Calculated properties

According to r2SCAN, MgKSbBr5Cl in P1 has a bulk modulus of 15 GPa.
At the r2SCAN level, a neutral Si-on-Sn antisite in SnSi10C in Pm (72-atom cell, from the pure elements) shows a defect formation energy of -0.56 eV.